First-principles data

compound & space group & case & theory & remark & result \\
\hline
bond cleavage in Hf(CH$_3$O)(CH$_3$)* to yield Hf(CH$_3$O)* and CH$_3$* on the Si-terminated HfSi(210) slab (bulk cell with b < c < a) & - & - & RPBE//rev-vdW-DF2 & this method puts whole depositions too far uphill & reaction energy with each species adsorbed separately 1.25 eV \\
amorphous In-Zn oxide (In:Zn = 1:5) & - & O atom (bonded to 4 Zn; 2.57 Å from the defect) at an O vacancy holding one H (charge +1; as H on metal; the missing O was bonded to 2 In and 2 Zn; nearest metals Zn at 2.0 Å, Zn at 2.0 Å, In at 2.2 Å, In at 2.9 Å and Zn at 3.2 Å) & DFT-r2SCAN & not checked against measurements; a learned potential made the glass; without the cell's charged background, about 0.2 eV higher per unit of positive charge; with the core hole its sign may differ & ΔE$_B$(O 1s, initial state) with respect to the pristine-film O average -0.01 eV; ΔE$_B$(O 1s, initial state) with respect to the same site in the defect-free cell 0.32 eV \\
the reaction Sc(Me-amd)(Cp)* → Sc(Me-amd)* + (Cp)* on Sc/Si-terminated ScSi(010) (axes c < a < b) & - & Me-amd: N,N'-dimethylacetamidinate & RPBE//rev-vdW-DF2 & this method puts whole depositions too far uphill & reaction energy with each species adsorbed separately 1.04 eV \\
the reaction BH2N(C(CH3)(NCH3))(CH3)* → Me-amd* + BH2* on Ru(10-15) & - & Me-amd: N,N'-dimethylacetamidinate & harmonic transition-state theory on optB88-vdW//rev-vdW-DF2 & the same calculation in rev-vdW-DF2 missed its lab check on barriers; a lower, chelated state may have been missed & log10 of the rate constant of the forward reaction in s⁻¹ at 200 °C 5.8; log10 of the rate constant of the forward reaction in s⁻¹ at 300 °C 7.2; log10 of the rate constant of the forward reaction in s⁻¹ at 400 °C 8.2 \\
hexagonal Ti & P6$_3$/mmc & S bound to a monovacancy, vacancies in thermal equilibrium, S$_2$ partial pressure of 1 bar, neglecting compound formation & RPBE on rescaled r²SCAN geometries & not checked against measurements; beyond the dilute limit, so only a formal value & log10 of the sulfur solubility (atoms per host atom) at 100 °C 12.7; log10 of the sulfur solubility (atoms per host atom) at 400 °C 5.2; log10 of the sulfur solubility (atoms per host atom) at 800 °C 1.8 \\
Na$_2$Si$_2$O$_5$ glass & - & reaction Na-O + H2 → Na-H + H-O of one molecule with one Na-O bond, representative Na–O bond of 2.24 Å, attacked Na 5-coordinated by O, leaving O bonded to 1 Si and 3 Na at 86°, 116° and 120° to the bond, transition state & r²SCAN+rVV10 & a learned potential made the glass; other bonds change too; the attacked bond doesn't fully break & Na···O separation of the attacked centre and the leaving atom 2.31 Å; d(Na–H) between the attacked atom and the attacking atom from the molecule 2.25 Å; distance of the transferred hydrogen from the incoming molecule's attacking hydrogen 1.11 Å; O···H distance (leaving atom to transferred atom) 1.16 Å \\
wurtzite GaN & P6$_3$mc & Mn–Zn defect pair ($\mathrm{Mn_{Ga}}$–$\mathrm{Zn_{Ga}}$), charge +1, spin 1, about Cs symmetry, nucleus: Mn with 4 N at 1.75 to 1.83 Å, part of the defect and with the most spin & r²SCAN on HSE06 geometries & transition-metal guests' couplings missed their lab check; the orbital term is left out, and may be large & isotropic hyperfine constant a of ⁵⁵Mn -58.2 MHz; ⁵⁵Mn anisotropic hyperfine coupling b (A∥ = a + 2b) -12.8 MHz \\
In-Zn-O in the amorphous phase (In:Zn at. ratio 1:2) & - & hydroxyl's O at an O vacancy holding two H (charge +2) & HSE06 ΔSCF on r²SCAN geometries & a learned potential made the glass & 1σ scatter in ΔE$_B$(O 1s) over 7 sites 0.40 eV \\
otherwise hydrogen-terminated Ge(110) surface & - & those unreacted Ge-H bonds that were held in place (9 per cell) around the step SiH4(g) → SiH3* + H* (at two bonded surface atoms (bare Ge and bare Ge)), cell area 1.4 nm² & finite-field PBEsol & not checked against measurements; each bond is taken as a local mode & combined infrared band strength of their stretches prior to the step, for polarisation normal to the surface 133 km/mol \\
a-InGaZnO$_4$ (cooling rate 3 K/ps) & - & Ga atom (bonded to 4 O; 3.38 Å from the defect) at an O vacancy holding one H (charge +1; as H on metal; the missing O was bonded to 1 In, 1 Ga and 1 Zn; nearest metals Ga at 1.9 Å, Zn at 1.9 Å, In at 2.2 Å, Ga at 3.5 Å and Ga at 3.5 Å) & DFT-r2SCAN & such values missed their lab check; a learned potential made the glass & ⁷¹Ga quadrupolar coupling constant C_Q 18.4 MHz; quadrupole asymmetry parameter η 0.47 \\
hydroxylated monoclinic HfO$_2$($\bar{1}$11) surface (2.3 terminal OH/nm², 2.3 bridging OH/nm²) & - & O atom (in C4FeO4; bonded to C, and to Hf of the surface; one of 2 alike) of the adsorbed product of the step Fe(CO)5 → Fe(CO)4* + CO, at a coverage of 0.76/nm² & r²SCAN+rVV10 & the product may have lower forms & O-C bond distance 1.17 Å; O–Hf bond length to the surface 2.44 Å; height along the surface normal, measured from the adsorbate-free slab's topmost heavy atom 0.8 Å \\
HCl adsorbed on Si-terminated tetragonal WSi2(112) precovered with 7.2 N per nm² & - & 1.24 nm² cell & rev-vdW-DF2 & this method missed its lab check on clean surfaces; the surface itself rearranges; an adsorbed state may be short-lived & binding energy to the surface (negative if bound) -0.31 eV; change in adsorption energy relative to the clean surface (positive = weaker binding) -0.04 eV \\
tetragonal BaO$_3$Ti & - & substitutional vanadium impurity at the Ba site & DFT-r2SCAN & the perfect host is probably unstable at 0 K & shortest V–O bond length, q = +3 1.58 Å; displacement of V from the lattice site in charge state +3 1.24 Å; shortest V–O bond length, q = +1 1.96 Å; displacement of V from the lattice site in charge state +1 1.06 Å; shortest V–O bond length, q = 0 2.00 Å; displacement of V from the lattice site in charge state 0 0.92 Å \\
cubic GaSb & - & substitutional Cu impurity at the Ga site, charge state -2, free-carrier scattering neglected, defect concentration 1 × 10²⁰ cm⁻³ & r²SCAN + T-matrix and Boltzmann transport & this method missed its lab check on dopants that give free carriers; the defect's scattering is probably a little low & lattice thermal conductivity at room temperature with defect scattering from force-constant changes only 29.9 W/m-K \\
amorphous Ga-Zn oxide (Ga:Zn = 1:5) & - & O atom (bonded to 1 Ga and 3 Zn at 1.88 to 2.12 Å), defect-free, quenched sample 5 & DFT-r2SCAN & such values missed their lab check; a learned potential made the glass & ¹⁷O QCC (C_Q) 1.78 MHz; quadrupole asymmetry parameter η 0.68 \\
cleavage of the Hf–O bond by H$_3$PO$_4$ in water for the Hf(OH)$_3$-OHf(OH)$_3$ cluster model of HfO$_2$ & - & 4 additional explicit water molecules, 1 M etchant, pathway in which the metal first binds the incoming group & r²SCAN-D4/SMD//B3LYP-D4 & this method missed its lab check; the metal has fewer neighbors than in many solids, so may react far more easily than its film; the metal may hold too few waters; ωB97M-V's barriers on metals are below measured ones; forms with a further bridge, which can be much lower, were left out & Gibbs free energy of activation ΔG‡ at 25 °C for the greatest climb from the reactants or any previously reached minimum 48.0 kJ mol⁻¹; log10 of the pseudo-first-order Eyring rate constant per bond in s⁻¹ at 25 °C and 1 mol/L etchant 4.4 \\
γ-InSe (R3m) with Cd on 2% of the In sites (3.4×10²⁰ cm⁻³) & - & bulk layered crystal, periodic array of neutral dopants, site beside 3 Se and 1 In (in its layer's upper half, along z), at the undoped r2SCAN+rVV10 lattice, site symmetry 3m, no spin-orbit coupling & TASK on r²SCAN+rVV10 geometries & the same calculation in HSE06 missed its lab check; another form is close in energy, and other methods may prefer it & calculated band-gap change ΔE$_g$ for jellium hole doping of the pure host to the same carrier concentration 0.011 eV; optical bandgap increase of the undoped host with as many holes in a homogeneous neutralizing background 0.478 eV; hole optical effective mass (undoped host, same hole concentration, jellium background) 0.528 mₑ; bare plasma energy of the undoped host with the same number of holes in jellium 0.942 eV \\
In-Zn-O in the amorphous phase (In:Zn at. ratio 5:1) & - & O atom (of a hydroxyl; neighbours In at 2.20 Å (which has 6 O), In at 2.23 Å (6 O), In at 2.29 Å (6 O); H at 0.995 Å; 1.0 Å from the defect) at interstitial H (charge +1; as a hydroxyl; nearest metals In at 2.6 Å, In at 2.7 Å, In at 2.7 Å, In at 2.8 Å and In at 3.0 Å), broadened by 1 eV, energy scale aligned to the experimental peak of ZnO & r²SCAN with half a core hole & not checked against measurements; a learned potential made the glass & absolute height of the 1st of 2 peaks in the oxygen K-edge absorption spectrum 0.82 Mb; O K-edge XAS peak cross-section (peak 2 of 2) 1.74 Mb \\
Sn interstitial in amorphous SiOCN with an H content of 11% & - & average of the lowest-energy sites of the cells & r²SCAN+rVV10 on r²SCAN geometries & not checked against measurements; the glass is a bond-switching model & double donor level (2+/1+) above E$_v$ 1.34 eV; donor level (1+/0) above E$_v$ 1.35 eV \\
adsorbate-free α-Al$_2$O$_3$(1$\bar{1}$02) & - & ordered monolayer of the thiol C8H18S (R-SH → RS* + H*, R = octyl, H* on a surface anion), packing density 2.74 molecules/nm², 2 per supercell & rev-vdW-DF2 & this kind of calculation missed its lab check & height of the monolayer's topmost atom above that of the uncoated surface, excluding hydrogen atoms 6.6 Å \\
anatase-phase TiO$_2$ in which 2 Y and 1 W replace Ti atoms in a cell of 16 formula units & - & most stable configuration found, fully relaxed cell, P1 symmetry, ideal anatase axes with a ≤ b & DFT-PBEsol & not checked against measurements; the cell is polar, so this may be a frozen ferroelectric's response; includes local shifts around the defects & ionic polarisation using formal charges 6.9 μC cm⁻² \\
a free-standing (101) film of 6 cation layers cut from tetragonal (P42/nmc) ZrO2 & - & indexed on a 3.6 × 3.6 × 5.2 Å cell, with 2 H2O taken up on each face, doped with 1 Si for Zr per 45 Å² cell, dopants in the second cation layer & r²SCAN+rVV10 & not checked against measurements; sensitive to the arrangement of H; the k-mesh can miss a band edge & vacuum level on the side nearer the dopants minus the valence band edge energy 7.11 eV; ionization energy I of the face farther from the dopants 6.81 eV; electron affinity of the surface near the dopants 2.55 eV; electron affinity of the far surface 2.25 eV; calculated E$_g$ (counting any surface states) 4.56 eV \\
rhombohedral O$_6$Pb$_2$TiZr & R3m & substitutional Fe impurity at the Pb site, 3a site, CN = 9 (O), d$_{avg}$ = 2.77 Å & r²SCAN with HSE06 band edges & a lower state may be missing; less sure for a partly filled d or f shell; the host's gap is unsure; this method missed its lab check & triple donor level (3+/2+) above E$_v$ 0.36 eV; triple donor level (3+/2+) below E$_c$ 3.52 eV; double donor level (2+/1+) above E$_v$ 0.97 eV; double donor level (2+/1+) below E$_c$ 2.91 eV; donor level (1+/0) above E$_v$ 2.01 eV; donor level (1+/0) below E$_c$ 1.87 eV \\
hydroxylated monoclinic ZrO$_2$ ($\bar{1}$11) facet with 4.5 μ-OH groups per nm² & - & Ga atom (bonded to 3 C, and to O of the surface) of intact adsorbed GaEt3, at a coverage of 0.75/nm² & HSE06 ΔSCF on r²SCAN+rVV10 geometries & not checked against measurements; a bond of the surface opens & Ga 2p3/2 chemical shift relative to Ga bonded to 3 C in gaseous triethylgallium -2.16 eV \\
one Sb atom replacing one Al atom 5.7 Å under the Al-terminated (100) face of NiAl & - & - & RPBE on rescaled rev-vdW-DF2 geometries & the same calculation in rev-vdW-DF2 missed its lab check on pure metals; the clean slab may be magnetic & E$_{form}$(Sb_Al) with respect to SbH$_3$(g) − 3/2 H$_2$(g) and solid Al 1.16 eV \\
In-Ga-Zn oxide (amorphous, 3:2:1 metal atomic ratio) & - & O atom (bonded to 3 In and 1 Zn at 2.03 to 2.21 Å), melt-quench model no. 3, without defects & HSE06 on r²SCAN geometries & such values missed their lab check; a learned potential made the glass & ¹⁷O QCC (C_Q) -3.10 MHz \\
In-Ga-O in the amorphous phase (In:Ga at. ratio 1:1) & - & In atom (bonded to 5 O; 2.71 Å from the defect) at interstitial H (charge -1; as a hydroxyl; nearest metals Ga at 2.5 Å, In at 2.5 Å, In at 2.7 Å, In at 2.7 Å and In at 2.8 Å) & HSE06 on r²SCAN geometries & such values missed their lab check, which had only other elements; a learned potential made the glass; it may ionize in a larger cell; metals trap two of the electrons, and in HSE06 such forms are almost never as stable as charge +1; includes a lasting rearrangement of the glass & nuclear quadrupole interaction constant C_Q(¹¹⁵In) 187 MHz \\
4H-CSi & - & Cl–F defect pair ($\mathrm{Cl_{C}}$–$\mathrm{F_{i}}$), at the h site of C, total magnetic moment 1 μ_B for q = +1 and 0 μ_B for q = 0 & DD-r²SCAN & from an extrapolated curve; such barriers missed their lab check, and real ones can be far lower & ΔE$_b$ for hole capture, q = 0 (classical, from potential energy curves along the configuration coordinate) 2.28 eV \\
diffusion of the pair of substitutional Zn and a vacancy on Al sites in bulk L12 Al3Sc & - & - & DFT-PBEsol & not checked against measurements & migration barrier E$_m$ 1.03 eV \\
In-Ga-Zn oxide (amorphous, 1:3:6 metal atomic ratio) & - & Zn atom (bonded to 4 O; 3.28 Å from the defect) at an O vacancy (charge +2; the missing O was bonded to 2 Ga and 2 Zn; nearest metals Zn at 2.1 Å, Ga at 2.5 Å, Zn at 2.5 Å, Ga at 3.3 Å and Ga at 3.3 Å) & LAK on r²SCAN geometries & such values missed their lab check; a learned potential made the glass; includes a lasting rearrangement of the glass & ⁶⁷Zn quadrupole coupling C_Q (eQV_zz/h) 25.8 MHz \\
polar orthorhombic (Pca21) HfO$_2$ with La on 3.12% of the cation sites and H on 1.56% of the anion sites & - & 0 GPa, Hf$_{31}$LaO$_{63}$H quasirandom supercell, single configuration & r²SCAN+rVV10 & not checked against measurements & calculated E$_g$ (counting any defect levels) 4.72 eV \\
polar orthorhombic (Pca21) Hf0.5Zr0.5O2 with Ce on 12.5% of the cation sites & - & (111) film at +2% biaxial strain, one quasi-random Hf14Zr14Ce4O64 cell, uniform polarization reversal through the tetragonal structure & r²SCAN+rVV10 & - & volume per cation at the transition state 35.03 Å³; calculated E$_g$ (at the transition state) 2.46 eV \\